crystal & space group & theory & bulk modulus [GPa] \\
\hline
Zr3Nb2MoN6 & P-6m2 & HSEsol & 322 \\
orthorhombic Cd$_2$HgSeTe$_2$ & Cmc2$_1$ & PET-OMat-S (machine-learned potential) & 37 \\
tetragonal Ti$_{12}$Cu$_3$Ni & I4/mmm & PET-OMat-S (machine-learned potential) & 116 \\
monoclinic Be$_2$Si$_2$As$_3$P & Pm & r²SCAN & 83 \\
trigonal Ru$_9$Ir$_5$ & P3m1 & PBEsol & 363 \\
rhombohedral BaPdCuGa & R3m & MACE-MPA-0 (machine-learned potential) & 44 \\
ScTi3 & Cmcm & MACE-MPA-0 (machine-learned potential) & 103 \\
orthorhombic Co$_3$Cu$_4$ & Imm2 & PET-OMat-S (machine-learned potential) & 165 \\
tetragonal Al$_2$TeSe$_4$ & I4/m & PET-OMat-S (machine-learned potential) & 17 \\
LaMnAl3 & Pm-3m & PET-OMat-S (machine-learned potential) & 84 \\
orthorhombic Nb$_2$ZrCr & Cmmm & r²SCAN & 146 \\
CsRb3Cd2Sn2 & Pm & PBEsol & 13 \\
rhombohedral FeCo$_5$Pd & R3m & EAM (force field) & 168 \\
Ba5Mg4In4 & C2/m & PET-OMAD-S (machine-learned potential) & 23 \\
orthorhombic Fe$_2$Co$_3$PtNi$_2$ & Cmmm & r²SCAN & 205 \\
tetragonal Mn$_4$FeAl$_5$ & P4/mmm & MACE-MPA-0 (machine-learned potential) & 136 \\